First-principles data

r2SCAN meta-GGA predicts that a neutral copper vacancy defect in CuMg3O4 [No. 65] (copper-rich environment) has an unrelaxed defect formation energy of 2.99 eV and a net magnetic moment change Δμ of 0.8 Bohr magnetons.
r2SCAN meta-GGA gives a neutral carbon vacancy defect in cubic dititanium carbide (carbon-rich environment) an unrelaxed defect formation energy of 3.31 eV and a net magnetic moment change Δμ of 0.0 Bohr magnetons.
r2SCAN meta-GGA predicts that a neutral titanium vacancy defect in Ti4GeSi3 [No. 11] (Wyckoff position 2e at (0.37, 0.25, 0.34), Ti-rich limit) has an unrelaxed defect formation energy of 3.34 eV and a net magnetic moment change Δμ of 0.0 Bohr magnetons.
r2SCAN meta-GGA predicts that a neutral titanium vacancy defect in Ti3O [No. 149] (6l site at (0.33, 0.01, 0.58), under Ti-rich conditions) has an unrelaxed defect formation energy of 3.18 eV and a net magnetic moment change Δμ of 0.2 Bohr magnetons.